DFT results

Compound  Symmetry  Case  Functional  C LVM energy (lowest of 3 modes, fixed host) [meV]  Second-lowest of the three local vibrational mode energies of C (host atoms fixed) [meV]  Vibrational quantum hν of C in a rigid host (stiffest of three modes) [meV]
TiN  #225  bound C–vacancy pair, with the vacancy on the N site,, carbon with 6 Ti in its first coordination shell  r2SCAN  81  81  81